According to GFN1-xTB (tight binding), ordered Al₀.₅In₀.₅P (P4̄m2, No. 115) has an InP–AlP mixing energy (F4̄3m endmembers as reference) of -193.2 meV/atom.